Task: estimate the transition-state theory on HSE06-D3(BJ)//r2SCAN+rVV10 result for the reaction N-H* + Mo(MeCp)(CO)2(NO) → N-Mo(CO)2(NO)* + MeCpH (Mo(MeCp)(CO)2(NO) = dicarbonyl(methylcyclopentadienyl)(nitrosyl)molybdenum) at a full inhibitor layer of acetylacetone (enol) (bound by Hacac + NH2* → C5H7O2* + NH3; 3.4 per nm²), less one molecule per cell, on amorphous Si3N4 with 4.3×10¹⁴ cm⁻² NH2 and 4.3×10¹⁴ cm⁻² NH (1.16 nm² surface unit cell, gas-phase pressure of 10 Pa) (remark: not checked against measurements; an unconfirmed saddle; its edge-sharing tetrahedra may be unusually reactive; one patch of a glass that a learned potential made; the slab has a lower form; with estimated vibrations).
Answer: log10[k(250 °C)/s⁻¹] for the adsorbed precursor state reacting -13.2

Q: What does r2SCAN molecular dynamics give for a primary knock-on aluminum atom in hexagonal aluminium nitride (P6_3mc) (wurtzite phase, 61.6 eV PKA bonded to 4 N, 192 atoms, T = 0 K, launched ~3° off [11-20] and 33° off the vector to a bonded neighbor, aimed to miss the Al atom 3.1 Å ahead by 0.2 Å, one MD run)?
A: The displacement of the primary knock-on atom from its lattice site at 3.22 fs is 0.66 Å, the displacement of the primary knock-on atom from its lattice site at 4.87 fs is 0.98 Å, the displacement of the primary knock-on atom from its lattice site at 7.24 fs is 1.38 Å, the displacement of the primary knock-on atom from its lattice site at 10.62 fs is 1.85 Å, the displacement of the primary knock-on atom from its lattice site at 16.82 fs is 2.37 Å and the displacement of the primary knock-on atom from its lattice site at 24.48 fs is 2.68 Å.

Task: estimate the PBE0-D3(BJ)/SMD//B3LYP-D4 result for the cleavage of the Si–N bond of the silicon nitride cluster model Si(NHSiH3)2F-NHSiH3 by NH3 in aqueous solution (with 3 extra explicit water molecules and 1 M etchant, via an associative route) (remark: this method missed its lab check; ωB97M-V's Si-N barriers are far below those from measured etch rates).
Answer: ΔG‡ at 25 °C (maximum rise in G from the reactants or any prior minimum) 83.9 kJ/mol and log10 of the Eyring rate constant per bond (s⁻¹) at 25 °C and 1 M etchant -1.9

Task: estimate the a collision-limit estimate on PBE0-D3(BJ) result for the gas-phase reaction Li(triaz) → Li + triaz (triaz: 1,3-diisopropyltriazenido) (remark: not checked against measurements).
Answer: upper bound on log10(k∞/s⁻¹) at 200 °C -20.6, upper bound on log10(k∞/s⁻¹) at 300 °C -14.0 and upper bound on log10(k∞/s⁻¹) at 400 °C -9.4